Relaxed structures from a DFT study of these cases:
- an N vacancy with added O near the interface of pseudomorphic Al0.25Ga0.75N on GaN(0001)
- an N vacancy near the interface of pseudomorphic Al0.25Ga0.75N on GaN(0001)

They can include metastable forms and reference structures, such as a clean host or a free molecule. Learned potentials proposed many of the starting structures, and made any amorphous part.

A periodic cell (Al20Ga140N159O, net moment 1 μB), relaxed in r2SCAN:
320
Lattice="12.7344 0 0 0 11.0283 0 0 0 25.7721" pbc="T T T"
N -0.001 1.84 0.712
N 3.182 1.838 0.666
N 6.366 1.84 0.711
N 9.55 1.838 0.666
N 1.589 4.594 0.712
N 4.776 4.594 0.712
N 7.956 4.594 0.712
N 11.143 4.594 0.712
N -0.001 7.352 0.667
N 3.182 7.354 0.712
N 6.366 7.352 0.666
N 9.55 7.354 0.712
N 1.592 10.109 0.712
N 4.773 10.109 0.711
N 7.96 10.109 0.711
N 11.14 10.109 0.712
Ga 1.596 0.922 1.338
Ga 4.769 0.922 1.337
Ga 7.963 0.922 1.337
Ga 11.136 0.922 1.338
Ga 3.182 3.67 1.338
Ga 6.366 3.676 1.349
Ga 9.549 3.67 1.338
Ga 1.585 6.436 1.338
Ga 4.779 6.436 1.337
Ga 7.952 6.437 1.337
Ga 11.146 6.436 1.338
Ga -0.001 9.185 1.337
Ga 3.182 9.191 1.349
Ga 6.366 9.184 1.337
Ga 9.549 9.191 1.349
Ga 12.733 3.676 1.35
N 1.592 0.92 3.293
N 4.772 0.92 3.292
N 7.96 0.92 3.292
N 11.14 0.92 3.293
N 3.182 3.674 3.293
N 6.366 3.676 3.299
N 9.55 3.674 3.293
N 12.733 3.676 3.301
N 1.589 6.434 3.293
N 4.776 6.434 3.292
N 7.956 6.434 3.292
N 11.143 6.434 3.293
N 3.182 9.191 3.299
N 6.366 9.188 3.291
N 9.549 9.19 3.299
N 12.733 9.188 3.292
Ga -0.001 1.837 3.93
Ga 3.183 1.838 3.932
Ga 6.366 1.837 3.928
Ga 9.549 1.838 3.932
Ga 1.591 4.596 3.93
Ga 4.774 4.596 3.929
Ga 7.958 4.596 3.929
Ga 11.14 4.596 3.93
Ga -0.001 7.353 3.933
Ga 3.183 7.352 3.929
Ga 6.366 7.353 3.932
Ga 9.549 7.352 3.929
Ga 1.59 10.11 3.929
Ga 4.775 10.11 3.928
Ga 7.957 10.11 3.928
Ga 11.142 10.11 3.929
N -0.001 1.838 5.888
N 3.183 1.838 5.887
N 6.366 1.838 5.884
N 9.549 1.838 5.887
N 1.591 4.596 5.888
N 4.774 4.596 5.885
N 7.958 4.596 5.885
N 11.142 4.595 5.888
N -0.001 7.353 5.888
N 3.183 7.352 5.885
N 6.366 7.353 5.886
N 9.55 7.352 5.885
N 1.591 10.11 5.885
N 4.775 10.11 5.884
N 7.957 10.11 5.884
N 11.142 10.11 5.885
Ga 1.591 0.918 6.519
Ga 4.775 0.918 6.519
Ga 7.957 0.918 6.519
Ga 11.141 0.918 6.519
Ga -0.001 3.676 6.521
Ga 3.184 3.676 6.519
Ga 6.366 3.676 6.519
Ga 9.548 3.676 6.519
Ga 1.592 6.435 6.519
Ga 4.774 6.433 6.52
Ga 7.957 6.434 6.52
Ga 11.14 6.434 6.519
Ga -0.001 9.191 6.519
Ga 3.183 9.191 6.52
Ga 6.366 9.191 6.52
Ga 9.549 9.191 6.519
N 1.591 0.919 8.479
N 4.775 0.918 8.476
N 7.957 0.919 8.476
N 11.141 0.918 8.478
N -0.001 3.676 8.489
N 3.183 3.677 8.479
N 6.366 3.676 8.479
N 9.548 3.676 8.479
N 1.591 6.434 8.479
N 4.774 6.433 8.476
N 7.957 6.434 8.476
N 11.14 6.434 8.479
N 3.183 9.191 8.479
N 6.366 9.19 8.476
N 9.549 9.191 8.479
N 12.733 9.191 8.477
Ga 3.185 1.837 9.107
Ga 6.366 1.836 9.111
Ga 9.547 1.837 9.107
Ga 12.733 1.831 9.103
Ga 1.597 4.599 9.104
Ga 4.775 4.597 9.11
Ga 7.956 4.597 9.11
Ga 11.135 4.599 9.103
Ga -0.001 7.354 9.107
Ga 3.185 7.352 9.11
Ga 6.366 7.353 9.109
Ga 9.547 7.352 9.11
Ga 1.59 10.108 9.11
Ga 4.777 10.11 9.111
Ga 7.955 10.11 9.111
Ga 11.141 10.108 9.11
N -0.001 1.835 11.083
N 3.184 1.838 11.065
N 6.366 1.835 11.07
N 9.548 1.838 11.066
N 1.594 4.597 11.083
N 4.772 4.597 11.071
N 7.96 4.597 11.071
N 11.139 4.597 11.083
N 3.183 7.349 11.071
N 9.549 7.35 11.072
N -0.001 7.354 11.066
N 6.367 7.352 11.066
N 1.589 10.111 11.071
N 4.777 10.11 11.07
N 7.955 10.11 11.07
N 11.144 10.112 11.071
Ga -0.001 3.677 11.612
Ga 1.601 0.917 11.701
Ga 4.776 0.918 11.707
Ga 7.956 0.918 11.707
Ga 11.132 0.916 11.701
Ga 3.191 3.67 11.701
Ga 6.366 3.674 11.694
Ga 9.541 3.67 11.701
Ga 1.59 6.444 11.701
Ga 4.778 6.435 11.706
Ga 7.955 6.435 11.707
Ga 11.143 6.444 11.702
Ga -0.001 9.192 11.706
Ga 3.185 9.191 11.694
Ga 6.366 9.188 11.707
Ga 9.547 9.192 11.694
N 6.366 3.673 13.645
O 12.732 3.677 13.643
N 3.182 9.192 13.644
N 9.55 9.192 13.645
N 1.621 0.946 13.667
N 4.742 0.937 13.67
N 7.99 0.938 13.67
N 11.112 0.946 13.668
N 3.174 3.637 13.668
N 9.558 3.636 13.668
N 1.553 6.446 13.667
N 7.928 6.45 13.671
N 11.18 6.447 13.668
N 4.804 6.45 13.67
N 6.366 9.154 13.67
N 12.733 9.155 13.671
Ga -0.001 1.766 14.309
Al 3.188 1.835 14.279
Ga 6.366 1.836 14.288
Al 9.544 1.835 14.28
Ga 1.653 4.631 14.308
Ga 4.784 4.597 14.288
Ga 7.948 4.596 14.289
Ga 11.078 4.632 14.309
Al 0 7.357 14.28
Ga 3.19 7.36 14.288
Al 6.366 7.354 14.275
Ga 9.542 7.36 14.288
Ga 1.595 10.102 14.289
Ga 4.777 10.109 14.288
Ga 7.956 10.109 14.288
Ga 11.138 10.102 14.289
N 3.183 1.838 16.169
N 9.549 1.838 16.17
N -0.001 1.881 16.235
N 6.365 1.874 16.244
N 1.553 4.574 16.234
N 4.803 4.577 16.243
N 7.927 4.576 16.243
N 11.178 4.574 16.235
N -0.001 7.354 16.169
N 3.18 7.387 16.243
N 6.367 7.351 16.168
N 9.552 7.388 16.243
N 1.621 10.094 16.243
N 4.743 10.09 16.244
N 7.989 10.091 16.244
N 11.111 10.094 16.244
Al 6.365 3.675 16.847
Al 3.183 9.191 16.847
Al 9.548 9.191 16.847
Ga 1.604 0.922 16.856
Ga 4.771 0.92 16.852
Ga 7.961 0.92 16.852
Ga 11.128 0.922 16.856
Ga 3.188 3.664 16.856
Ga 9.543 3.664 16.856
Al 12.733 3.677 16.852
Ga 1.583 6.444 16.856
Ga 4.782 6.438 16.852
Ga 7.951 6.437 16.852
Ga 11.149 6.445 16.856
Ga -0.001 9.187 16.854
Ga 6.366 9.182 16.851
N 6.366 3.676 18.735
N 12.732 3.676 18.734
N 3.181 9.19 18.736
N 9.55 9.19 18.736
N 1.622 0.939 18.806
N 4.74 0.939 18.806
N 7.991 0.939 18.806
N 11.109 0.94 18.806
N 3.18 3.638 18.806
N 9.551 3.639 18.805
N 1.557 6.451 18.805
N 4.807 6.453 18.805
N 7.925 6.452 18.805
N 11.175 6.451 18.806
N 6.366 9.152 18.806
N 12.733 9.152 18.806
Al 3.183 1.838 19.413
Ga 6.366 1.845 19.414
Al 9.549 1.838 19.413
Ga 12.733 1.845 19.417
Ga 1.585 4.592 19.417
Ga 4.781 4.593 19.414
Ga 7.951 4.593 19.414
Ga 11.147 4.592 19.417
Ga 3.183 7.36 19.414
Al 6.366 7.353 19.412
Ga 9.548 7.36 19.414
Al 12.733 7.353 19.414
Ga 1.597 10.105 19.415
Ga 4.769 10.106 19.413
Ga 7.963 10.106 19.413
Ga 11.135 10.105 19.415
N 3.182 1.839 21.299
N 9.55 1.839 21.299
N -0.001 7.352 21.299
N 6.366 7.352 21.298
N -0.001 1.877 21.369
N 6.366 1.876 21.368
N 1.557 4.576 21.369
N 4.807 4.576 21.368
N 7.925 4.576 21.368
N 11.175 4.576 21.369
N 3.182 7.39 21.368
N 9.55 7.39 21.368
N 1.623 10.091 21.369
N 4.741 10.09 21.368
N 7.991 10.09 21.368
N 11.108 10.091 21.369
Ga 1.598 0.923 21.976
Ga 4.768 0.923 21.975
Ga 7.964 0.923 21.975
Ga 11.134 0.923 21.976
Ga 3.183 3.668 21.976
Al 6.366 3.676 21.975
Ga 9.549 3.668 21.976
Al 12.733 3.676 21.978
Ga 1.584 6.438 21.976
Ga 4.781 6.437 21.975
Ga 7.951 6.437 21.975
Ga 11.148 6.438 21.976
Ga -0.001 9.183 21.976
Al 3.183 9.191 21.976
Ga 6.366 9.183 21.974
Al 9.549 9.191 21.976
N 1.625 0.94 23.929
N 4.739 0.939 23.928
N 7.993 0.94 23.928
N 11.107 0.939 23.929
N 3.182 3.636 23.929
N 9.55 3.636 23.929
N 6.366 3.676 23.865
N 12.733 3.676 23.867
N 1.556 6.453 23.929
N 4.809 6.454 23.928
N 7.923 6.453 23.928
N 11.176 6.454 23.929
N 3.182 9.19 23.865
N 6.366 9.15 23.928
N 9.55 9.19 23.865
N 12.733 9.15 23.929
Ga -0.001 1.843 24.534
Al 3.183 1.838 24.542
Ga 6.366 1.843 24.533
Al 9.55 1.838 24.542
Ga 1.587 4.593 24.534
Ga 4.778 4.593 24.533
Ga 7.954 4.593 24.533
Ga 11.145 4.593 24.534
Al -0.001 7.352 24.542
Ga 3.183 7.357 24.534
Al 6.366 7.353 24.541
Ga 9.55 7.357 24.533
Ga 1.595 10.107 24.534
Ga 4.77 10.107 24.533
Ga 7.962 10.107 24.533
Ga 11.137 10.107 24.534

A periodic cell (Al20Ga140N159O, charge +1), relaxed in r2SCAN:
320
Lattice="12.7344 0 0 0 11.0283 0 0 0 25.7721" pbc="T T T"
N -0.001 1.84 0.715
N 3.182 1.838 0.669
N 6.366 1.84 0.714
N 9.55 1.838 0.669
N 1.589 4.594 0.715
N 4.776 4.594 0.714
N 7.957 4.594 0.714
N 11.143 4.594 0.715
N -0.001 7.352 0.669
N 3.182 7.354 0.714
N 6.366 7.352 0.668
N 9.55 7.354 0.714
N 1.592 10.108 0.714
N 4.773 10.108 0.713
N 7.96 10.108 0.713
N 11.14 10.108 0.714
Ga 1.596 0.922 1.339
Ga 4.769 0.922 1.337
Ga 7.963 0.922 1.337
Ga 11.136 0.922 1.339
Ga 3.183 3.67 1.339
Ga 6.366 3.676 1.349
Ga 9.55 3.67 1.339
Ga 1.586 6.436 1.339
Ga 4.779 6.436 1.338
Ga 7.953 6.436 1.338
Ga 11.146 6.436 1.339
Ga -0.001 9.184 1.338
Ga 3.183 9.19 1.349
Ga 6.366 9.184 1.337
Ga 9.55 9.19 1.349
Ga -0.001 3.676 1.351
N 1.592 0.92 3.296
N 4.772 0.92 3.295
N 7.96 0.92 3.295
N 11.14 0.92 3.296
N 3.182 3.674 3.296
N 6.366 3.676 3.302
N 9.55 3.674 3.296
N 12.733 3.676 3.305
N 1.589 6.434 3.297
N 4.776 6.434 3.295
N 7.956 6.434 3.295
N 11.143 6.434 3.297
N 3.182 9.19 3.302
N 6.366 9.188 3.294
N 9.55 9.19 3.302
N 12.733 9.188 3.296
Ga -0.001 1.837 3.93
Ga 3.183 1.838 3.933
Ga 6.366 1.837 3.928
Ga 9.549 1.838 3.933
Ga 1.591 4.595 3.93
Ga 4.774 4.596 3.928
Ga 7.958 4.596 3.928
Ga 11.141 4.595 3.93
Ga -0.001 7.352 3.933
Ga 3.183 7.351 3.929
Ga 6.366 7.352 3.931
Ga 9.549 7.351 3.929
Ga 1.59 10.109 3.929
Ga 4.775 10.109 3.928
Ga 7.957 10.109 3.928
Ga 11.142 10.109 3.929
N -0.001 1.838 5.891
N 3.182 1.838 5.891
N 6.366 1.838 5.887
N 9.55 1.838 5.891
N 1.591 4.595 5.891
N 4.774 4.595 5.888
N 7.958 4.595 5.888
N 11.142 4.595 5.891
N -0.001 7.352 5.891
N 3.182 7.352 5.888
N 6.366 7.352 5.888
N 9.55 7.352 5.888
N 1.59 10.11 5.888
N 4.775 10.109 5.886
N 7.957 10.109 5.886
N 11.142 10.11 5.888
Ga 1.591 0.918 6.518
Ga 4.775 0.918 6.518
Ga 7.956 0.918 6.517
Ga 11.141 0.918 6.518
Ga 3.184 3.676 6.518
Ga 6.366 3.675 6.518
Ga 9.548 3.676 6.518
Ga 12.733 3.676 6.52
Ga 1.592 6.434 6.519
Ga 4.774 6.433 6.518
Ga 7.957 6.433 6.518
Ga 11.14 6.434 6.519
Ga -0.001 9.191 6.518
Ga 3.183 9.19 6.518
Ga 6.366 9.19 6.518
Ga 9.549 9.19 6.518
N 1.59 0.918 8.481
N 4.774 0.918 8.477
N 7.957 0.918 8.477
N 11.141 0.918 8.481
N 3.183 3.676 8.481
N 6.366 3.675 8.479
N 9.549 3.676 8.481
N 12.733 3.676 8.492
N 1.591 6.433 8.482
N 4.774 6.433 8.477
N 7.957 6.433 8.477
N 11.14 6.433 8.482
N 3.183 9.19 8.48
N 6.366 9.19 8.476
N 9.549 9.19 8.48
N 12.733 9.191 8.478
Ga -0.001 1.831 9.102
Ga 3.186 1.836 9.105
Ga 6.366 1.836 9.108
Ga 9.546 1.836 9.105
Ga 1.597 4.598 9.102
Ga 4.776 4.597 9.108
Ga 7.956 4.597 9.108
Ga 11.135 4.598 9.102
Ga -0.001 7.354 9.105
Ga 3.186 7.352 9.108
Ga 6.366 7.353 9.106
Ga 9.546 7.352 9.108
Ga 1.591 10.107 9.107
Ga 4.777 10.109 9.108
Ga 7.955 10.109 9.108
Ga 11.141 10.107 9.107
N -0.001 1.836 11.085
N 3.184 1.837 11.064
N 6.366 1.835 11.068
N 9.548 1.837 11.064
N 1.593 4.596 11.085
N 4.772 4.596 11.07
N 7.96 4.596 11.07
N 11.14 4.596 11.085
N 3.183 7.349 11.07
N 9.55 7.349 11.07
N -0.001 7.354 11.065
N 6.366 7.351 11.064
N 1.588 10.111 11.07
N 4.777 10.11 11.068
N 7.955 10.11 11.068
N 11.144 10.111 11.069
Ga -0.001 3.676 11.606
Ga 1.602 0.915 11.698
Ga 4.776 0.917 11.704
Ga 7.955 0.917 11.704
Ga 11.13 0.915 11.698
Ga 3.192 3.669 11.698
Ga 6.366 3.674 11.691
Ga 9.54 3.669 11.698
Ga 1.59 6.444 11.698
Ga 4.778 6.435 11.704
Ga 7.954 6.435 11.704
Ga 11.142 6.444 11.698
Ga -0.001 9.191 11.703
Ga 3.185 9.191 11.691
Ga 6.366 9.187 11.704
Ga 9.547 9.191 11.69
N 6.366 3.672 13.641
O 12.733 3.676 13.639
N 3.18 9.191 13.64
N 9.552 9.191 13.64
N 1.619 0.948 13.663
N 4.741 0.937 13.665
N 7.991 0.937 13.665
N 11.113 0.948 13.663
N 3.172 3.636 13.663
N 9.56 3.636 13.663
N 1.551 6.444 13.663
N 4.803 6.449 13.666
N 7.929 6.449 13.666
N 11.181 6.444 13.663
N -0.001 9.155 13.666
N 6.366 9.153 13.666
Ga -0.001 1.761 14.307
Al 3.189 1.834 14.277
Ga 6.366 1.834 14.286
Al 9.543 1.834 14.277
Ga 1.659 4.634 14.307
Ga 4.784 4.597 14.286
Ga 7.948 4.597 14.286
Ga 11.074 4.634 14.307
Al -0.001 7.358 14.277
Ga 3.19 7.359 14.286
Al 6.366 7.353 14.272
Ga 9.542 7.359 14.286
Ga 1.594 10.102 14.287
Ga 4.777 10.108 14.286
Ga 7.955 10.108 14.286
Ga 11.138 10.102 14.287
N 3.183 1.838 16.165
N 9.55 1.838 16.165
N -0.001 1.882 16.228
N 6.366 1.873 16.239
N 1.552 4.573 16.227
N 4.803 4.576 16.237
N 7.929 4.576 16.237
N 11.18 4.573 16.227
N -0.001 7.354 16.164
N 3.18 7.386 16.237
N 6.366 7.35 16.163
N 9.553 7.386 16.237
N 1.621 10.095 16.238
N 4.743 10.09 16.239
N 7.989 10.09 16.239
N 11.111 10.094 16.238
Al 6.366 3.674 16.845
Al 3.184 9.191 16.846
Ga 6.366 9.181 16.85
Al 9.549 9.191 16.846
Ga 1.605 0.921 16.855
Ga 4.771 0.919 16.851
Ga 7.961 0.919 16.851
Ga 11.127 0.921 16.855
Al -0.001 3.676 16.851
Ga 3.189 3.663 16.855
Ga 9.544 3.663 16.855
Ga 1.583 6.444 16.855
Ga 4.782 6.437 16.851
Ga 7.951 6.437 16.851
Ga 11.149 6.444 16.855
Ga -0.001 9.186 16.853
N -0.001 3.676 18.73
N 6.366 3.676 18.732
N 3.181 9.19 18.732
N 9.551 9.19 18.732
N 1.622 0.939 18.801
N 4.741 0.938 18.802
N 7.992 0.938 18.802
N 11.111 0.939 18.801
N 3.18 3.638 18.801
N 9.552 3.638 18.801
N 1.557 6.449 18.801
N 11.175 6.45 18.801
N 4.807 6.452 18.801
N 7.926 6.452 18.801
N -0.001 9.151 18.802
N 6.366 9.152 18.802
Ga -0.001 1.845 19.418
Al 3.183 1.837 19.413
Ga 6.366 1.844 19.414
Al 9.549 1.837 19.413
Ga 1.585 4.591 19.418
Ga 4.781 4.592 19.414
Ga 7.951 4.592 19.414
Ga 11.147 4.591 19.418
Al -0.001 7.352 19.413
Ga 3.184 7.359 19.414
Al 6.366 7.352 19.411
Ga 9.549 7.359 19.414
Ga 1.597 10.105 19.415
Ga 4.769 10.105 19.414
Ga 7.964 10.105 19.414
Ga 11.135 10.104 19.415
N 3.182 1.838 21.297
N 9.551 1.838 21.297
N -0.001 7.352 21.297
N 6.366 7.351 21.296
N -0.001 1.876 21.368
N 6.366 1.876 21.366
N 1.557 4.575 21.367
N 4.807 4.575 21.366
N 7.926 4.575 21.366
N 11.175 4.576 21.367
N 3.182 7.39 21.366
N 9.551 7.39 21.366
N 1.623 10.091 21.367
N 4.741 10.09 21.366
N 7.991 10.09 21.366
N 11.109 10.09 21.367
Ga 1.598 0.923 21.977
Ga 4.768 0.922 21.976
Ga 7.965 0.922 21.976
Ga 11.135 0.923 21.977
Al -0.001 3.676 21.979
Ga 3.183 3.668 21.977
Al 6.366 3.676 21.976
Ga 9.549 3.668 21.977
Ga 1.584 6.437 21.977
Ga 4.781 6.437 21.976
Ga 7.951 6.437 21.976
Ga 11.148 6.437 21.977
Ga -0.001 9.182 21.977
Al 3.183 9.19 21.976
Ga 6.366 9.182 21.975
Al 9.55 9.19 21.976
N 1.625 0.939 23.93
N 4.739 0.939 23.929
N 7.993 0.939 23.929
N 11.107 0.939 23.93
N 3.182 3.636 23.93
N 9.55 3.636 23.93
N -0.001 3.676 23.868
N 6.366 3.676 23.866
N 1.556 6.453 23.93
N 4.809 6.453 23.929
N 7.923 6.453 23.929
N 11.177 6.453 23.93
N -0.001 9.15 23.93
N 6.366 9.15 23.929
N 3.182 9.19 23.866
N 9.55 9.19 23.866
Ga -0.001 1.842 24.536
Al 3.183 1.838 24.543
Ga 6.366 1.842 24.534
Al 9.55 1.838 24.543
Ga 1.587 4.593 24.536
Ga 4.778 4.593 24.534
Ga 7.954 4.593 24.534
Ga 11.145 4.593 24.535
Al -0.001 7.352 24.544
Ga 3.183 7.356 24.535
Al 6.366 7.352 24.542
Ga 9.55 7.356 24.535
Ga 1.595 10.107 24.535
Ga 4.771 10.107 24.534
Ga 7.962 10.107 24.534
Ga 11.138 10.107 24.535

A periodic cell (Al20Ga140N159O, charge +1), relaxed in HSE06:
320
Lattice="12.7344 0 0 0 11.0283 0 0 0 25.7721" pbc="T T T"
N -0.001 1.841 0.715
N 3.182 1.838 0.67
N 6.366 1.841 0.714
N 9.55 1.838 0.67
N 1.589 4.594 0.715
N 4.776 4.594 0.714
N 7.956 4.594 0.714
N 11.143 4.594 0.715
N -0.001 7.352 0.67
N 3.182 7.354 0.714
N 6.366 7.352 0.669
N 9.55 7.354 0.714
N 1.592 10.109 0.714
N 4.772 10.108 0.713
N 7.96 10.108 0.713
N 11.14 10.109 0.715
Ga 1.595 0.922 1.337
Ga 4.769 0.922 1.336
Ga 7.963 0.922 1.336
Ga 11.136 0.922 1.337
Ga 3.182 3.671 1.337
Ga 6.366 3.676 1.349
Ga 9.55 3.671 1.337
Ga 1.586 6.436 1.337
Ga 4.779 6.436 1.336
Ga 7.953 6.436 1.336
Ga 11.146 6.436 1.337
Ga -0.001 9.185 1.337
Ga 3.182 9.191 1.349
Ga 6.366 9.185 1.335
Ga 9.549 9.191 1.349
Ga 12.733 3.676 1.351
N 1.592 0.921 3.296
N 4.772 0.92 3.295
N 7.96 0.92 3.295
N 11.14 0.921 3.297
N 3.182 3.674 3.296
N 6.366 3.676 3.303
N 9.55 3.674 3.296
N 12.733 3.676 3.305
N 1.589 6.434 3.297
N 4.776 6.434 3.295
N 7.956 6.434 3.295
N 11.143 6.434 3.297
N 3.182 9.191 3.303
N 6.366 9.188 3.294
N 9.55 9.19 3.303
N 12.733 9.188 3.296
Ga -0.001 1.837 3.929
Ga 3.183 1.838 3.932
Ga 6.366 1.837 3.927
Ga 9.549 1.838 3.932
Ga 1.591 4.596 3.929
Ga 4.773 4.596 3.928
Ga 7.959 4.596 3.928
Ga 11.14 4.596 3.929
Ga -0.001 7.352 3.932
Ga 3.183 7.352 3.928
Ga 6.366 7.353 3.93
Ga 9.549 7.351 3.928
Ga 1.59 10.11 3.928
Ga 4.775 10.11 3.927
Ga 7.957 10.11 3.927
Ga 11.142 10.11 3.928
N -0.001 1.839 5.892
N 3.182 1.838 5.891
N 6.366 1.838 5.888
N 9.55 1.839 5.891
N 1.591 4.596 5.893
N 4.774 4.596 5.889
N 7.958 4.596 5.889
N 11.142 4.595 5.892
N -0.001 7.352 5.892
N 3.182 7.352 5.889
N 6.366 7.352 5.889
N 9.55 7.352 5.889
N 1.591 10.11 5.889
N 4.775 10.11 5.887
N 7.957 10.11 5.887
N 11.142 10.11 5.889
Ga 1.591 0.918 6.518
Ga 4.775 0.918 6.517
Ga 7.957 0.918 6.517
Ga 11.141 0.918 6.518
Ga -0.001 3.676 6.52
Ga 3.184 3.676 6.518
Ga 6.366 3.676 6.517
Ga 9.548 3.677 6.518
Ga 1.592 6.435 6.518
Ga 4.774 6.433 6.518
Ga 7.957 6.434 6.518
Ga 11.14 6.434 6.518
Ga -0.001 9.192 6.518
Ga 3.183 9.191 6.518
Ga 6.366 9.191 6.518
Ga 9.549 9.191 6.517
N 1.59 0.919 8.483
N 4.775 0.919 8.478
N 7.957 0.919 8.478
N 11.141 0.919 8.482
N -0.001 3.676 8.493
N 3.183 3.677 8.482
N 6.366 3.676 8.481
N 9.549 3.677 8.483
N 1.591 6.433 8.483
N 4.774 6.433 8.479
N 7.958 6.433 8.479
N 11.14 6.434 8.483
N 3.183 9.191 8.481
N 6.366 9.191 8.478
N 9.549 9.191 8.481
N 12.733 9.191 8.479
Ga 3.186 1.837 9.105
Ga 6.366 1.836 9.108
Ga 9.546 1.837 9.105
Ga 12.733 1.831 9.102
Ga 1.597 4.599 9.102
Ga 4.776 4.597 9.108
Ga 7.956 4.597 9.108
Ga 11.134 4.599 9.102
Ga -0.001 7.355 9.105
Ga 3.186 7.353 9.108
Ga 6.366 7.354 9.107
Ga 9.546 7.353 9.108
Ga 1.591 10.108 9.108
Ga 4.777 10.11 9.109
Ga 7.955 10.11 9.109
Ga 11.141 10.108 9.108
N -0.001 1.837 11.087
N 3.184 1.838 11.065
N 6.366 1.835 11.07
N 9.549 1.838 11.066
N 1.593 4.596 11.087
N 4.771 4.597 11.071
N 7.961 4.597 11.072
N 11.14 4.596 11.087
N 3.182 7.349 11.071
N 9.55 7.35 11.072
N -0.001 7.354 11.066
N 6.367 7.352 11.066
N 1.588 10.111 11.072
N 4.777 10.11 11.07
N 7.955 10.11 11.07
N 11.144 10.112 11.072
Ga -0.001 3.677 11.604
Ga 1.602 0.916 11.699
Ga 4.776 0.917 11.705
Ga 7.956 0.918 11.705
Ga 11.13 0.916 11.699
Ga 3.192 3.669 11.699
Ga 6.366 3.674 11.691
Ga 9.54 3.669 11.699
Ga 1.59 6.445 11.699
Ga 4.779 6.436 11.704
Ga 7.954 6.435 11.705
Ga 11.143 6.445 11.7
Ga -0.001 9.191 11.704
Ga 3.185 9.191 11.691
Ga 6.366 9.187 11.705
Ga 9.547 9.192 11.691
N 6.366 3.673 13.642
O 12.732 3.677 13.642
N 3.18 9.192 13.642
N 9.552 9.192 13.643
N 1.618 0.948 13.665
N 4.742 0.936 13.668
N 7.99 0.937 13.668
N 11.114 0.948 13.666
N 3.171 3.638 13.665
N 9.56 3.638 13.665
N 1.553 6.443 13.665
N 4.802 6.449 13.668
N 7.93 6.449 13.668
N 11.181 6.444 13.666
N 6.366 9.155 13.668
N 12.733 9.157 13.668
Ga -0.001 1.764 14.31
Al 3.189 1.835 14.278
Ga 6.366 1.836 14.288
Al 9.543 1.834 14.278
Ga 1.656 4.633 14.309
Ga 4.785 4.597 14.288
Ga 7.947 4.596 14.288
Ga 11.074 4.634 14.31
Al 0 7.359 14.278
Ga 3.19 7.361 14.288
Al 6.366 7.353 14.273
Ga 9.542 7.361 14.288
Ga 1.595 10.102 14.289
Ga 4.776 10.108 14.288
Ga 7.957 10.108 14.287
Ga 11.137 10.102 14.289
N 3.182 1.838 16.166
N 9.55 1.838 16.167
N -0.001 1.882 16.23
N 6.365 1.873 16.241
N 1.552 4.574 16.229
N 4.801 4.577 16.239
N 7.929 4.576 16.24
N 11.179 4.574 16.23
N -0.001 7.354 16.166
N 3.18 7.386 16.239
N 6.367 7.351 16.166
N 9.552 7.386 16.239
N 1.62 10.095 16.24
N 4.743 10.091 16.241
N 7.988 10.091 16.241
N 11.112 10.095 16.24
Al 6.365 3.674 16.846
Al 3.183 9.191 16.847
Al 9.548 9.191 16.847
Ga 1.606 0.922 16.856
Ga 4.769 0.92 16.852
Ga 7.962 0.921 16.852
Ga 11.126 0.922 16.856
Ga 3.188 3.662 16.856
Ga 9.543 3.663 16.856
Al 12.733 3.677 16.853
Ga 1.582 6.445 16.856
Ga 4.783 6.438 16.851
Ga 7.949 6.438 16.851
Ga 11.15 6.445 16.856
Ga -0.001 9.185 16.854
Ga 6.366 9.181 16.851
N 6.366 3.676 18.734
N 12.732 3.676 18.733
N 3.181 9.19 18.734
N 9.55 9.19 18.734
N 1.621 0.939 18.802
N 4.741 0.938 18.804
N 7.991 0.938 18.803
N 11.111 0.94 18.802
N 3.18 3.64 18.802
N 9.551 3.64 18.802
N 1.557 6.45 18.802
N 11.174 6.45 18.802
N 4.806 6.452 18.802
N 7.926 6.452 18.802
N 6.366 9.153 18.803
N 12.733 9.153 18.803
Al 3.183 1.838 19.413
Ga 6.366 1.846 19.414
Al 9.549 1.838 19.413
Ga 12.733 1.846 19.419
Ga 1.584 4.591 19.418
Ga 4.782 4.592 19.414
Ga 7.95 4.592 19.415
Ga 11.147 4.592 19.419
Ga 3.183 7.361 19.415
Al 6.366 7.353 19.411
Ga 9.548 7.361 19.415
Al 12.733 7.353 19.413
Ga 1.598 10.105 19.416
Ga 4.768 10.105 19.414
Ga 7.964 10.105 19.414
Ga 11.134 10.105 19.415
N 3.182 1.839 21.298
N 9.55 1.839 21.298
N -0.001 7.352 21.298
N 6.366 7.352 21.298
N -0.001 1.876 21.369
N 6.366 1.875 21.367
N 1.558 4.577 21.368
N 4.806 4.577 21.367
N 7.926 4.576 21.367
N 11.174 4.577 21.368
N 3.182 7.389 21.367
N 9.55 7.389 21.367
N 1.623 10.091 21.367
N 4.742 10.091 21.367
N 7.99 10.091 21.367
N 11.109 10.091 21.367
Ga 1.599 0.924 21.977
Ga 4.767 0.923 21.975
Ga 7.965 0.923 21.975
Ga 11.133 0.924 21.977
Ga 3.183 3.667 21.977
Al 6.366 3.676 21.976
Ga 9.549 3.667 21.977
Al 12.733 3.676 21.979
Ga 1.583 6.438 21.977
Ga 4.782 6.438 21.976
Ga 7.95 6.438 21.976
Ga 11.149 6.438 21.977
Ga -0.001 9.182 21.976
Al 3.182 9.191 21.976
Ga 6.366 9.181 21.975
Al 9.549 9.191 21.976
N 1.625 0.939 23.93
N 4.74 0.939 23.929
N 7.992 0.939 23.929
N 11.107 0.939 23.93
N 3.182 3.637 23.93
N 9.55 3.637 23.93
N 6.366 3.676 23.867
N 12.733 3.676 23.869
N 1.556 6.453 23.93
N 4.808 6.453 23.929
N 7.924 6.453 23.929
N 11.176 6.453 23.93
N 3.182 9.19 23.867
N 6.366 9.151 23.929
N 9.55 9.19 23.867
N 12.733 9.151 23.93
Ga -0.001 1.843 24.535
Al 3.183 1.838 24.543
Ga 6.366 1.843 24.533
Al 9.55 1.838 24.543
Ga 1.586 4.593 24.535
Ga 4.779 4.593 24.534
Ga 7.953 4.593 24.534
Ga 11.146 4.593 24.535
Al -0.001 7.352 24.543
Ga 3.183 7.358 24.534
Al 6.366 7.353 24.542
Ga 9.55 7.358 24.534
Ga 1.595 10.107 24.534
Ga 4.77 10.107 24.533
Ga 7.962 10.107 24.533
Ga 11.137 10.107 24.534
